hydroxylated wurtzite ZnO(0001), with 5.6 bridging OH per nm², surface Zn atom (bonded to 4 O; 1.2 Å below the adsorbate-free surface's top heavy atom; one of 4 alike) beside reacted Si2Cl6 (split into Cl5Si2 (on O) and Cl (on Zn)), coverage 0.92 per nm² / r²SCAN ΔSCF on r²SCAN+rVV10 geometries (remark: its lab check passed, but had no case like this; the slab has an unscreened polarization field; the slab's own field lowers the top's lines by roughly 0.2 eV against the substrate's; its calibration, in a metal, may not carry over; other products may be lower) / Zn 2p3/2 BE (vs. E_vac of the adsorbate-free surface, one-point calibration to experiment): 1024.45 eV